{"compound": "9R Li", "system": "+2.25% shear strain between [11-20] and [0001]", "method": "r2SCAN", "remark": "doubtful", "average distance from each atom to its closest neighbor [Å]": 3.079, "shortest center-to-vertex distance in the Li coordination polyhedron [Å]": 3.079, "d_max from Li to its first coordination shell [Å]": 3.138}
{"compound": "InAl2P2As", "space_group": "No. 119", "system": "on the lattice of GaAl2P2As", "method": "PBEsol", "average distance from each atom to its closest neighbor [Å]": 2.361, "⟨d⟩ from the In site to its 4 NNs [Å]": 2.469}
{"compound": "Mo2GeSi", "space_group": "No. 225", "system": "on the lattice of Ru2GeSi", "method": "PBEsol", "average distance from each atom to its closest neighbor [Å]": 2.559, "⟨d⟩ from the Mo site to its 8 NNs [Å]": 2.559}
{"compound": "CoAuAl2", "space_group": "Fm-3m", "system": "on the lattice of CoCuAl2", "method": "PBEsol", "average distance from each atom to its closest neighbor [Å]": 2.500, "⟨d⟩ from the Au site to its 8 NNs [Å]": 2.500}
{"compound": "wurtzite LiI", "system": "+4.5% shear strain between [11-20] and [0001]", "method": "r2SCAN", "remark": "doubtful: the cells may differ in a second way, such as a distortion that only some of them made, so their differences needn't come from the stated change", "average distance from each atom to its closest neighbor [Å]": 2.759, "shortest center-to-vertex distance in the I coordination polyhedron [Å]": 2.759, "d_max from I to its first coordination shell [Å]": 2.777}
{"compound": "Ag2Cd", "space_group": "No. 166", "system": "on the lattice of Ag2In", "method": "PBEsol", "average distance from each atom to its closest neighbor [Å]": 2.888, "⟨d⟩ from the Cd site to its 12 NNs [Å]": 2.994}
{"compound": "NbIr3", "space_group": "No. 221", "system": "on the lattice of HfIr3", "method": "PBEsol", "average distance from each atom to its closest neighbor [Å]": 2.772, "⟨d⟩ from the Nb site to its 12 NNs [Å]": 2.772}
{"compound": "rock salt NbC", "system": "+3% biaxial strain in the (001) plane, other dimensions held", "method": "PBEsol", "average distance from each atom to its closest neighbor [Å]": 2.225, "shortest center-to-vertex distance in the Nb coordination polyhedron [Å]": 2.225, "d_max from Nb to its first coordination shell [Å]": 2.292}
{"compound": "BaMg2As2", "space_group": "No. 164", "system": "on the lattice of BaMg2Sb2", "method": "PBEsol", "average distance from each atom to its closest neighbor [Å]": 2.932, "⟨d⟩ from the As site to its 4 NNs [Å]": 2.850}
{"compound": "HfVCSi", "space_group": "No. 123", "system": "on the lattice of HfZrCSi", "method": "PBEsol", "average distance from each atom to its closest neighbor [Å]": 2.496, "⟨d⟩ from the V site to its 6 NNs [Å]": 2.501}
{"compound": "InAlN2", "space_group": "No. 166", "system": "+1.12% shear strain between [1-100] and [0001]", "method": "PBEsol", "average distance from each atom to its closest neighbor [Å]": 2.129, "shortest center-to-vertex distance in the N coordination polyhedron [Å]": 2.083, "d_max from N to its first coordination shell [Å]": 2.291}
{"compound": "Li3As", "space_group": "No. 194", "system": "on the lattice of Li3P", "method": "r2SCAN", "average distance from each atom to its closest neighbor [Å]": 2.456, "⟨d⟩ from the As site to its 11 NNs [Å]": 2.614}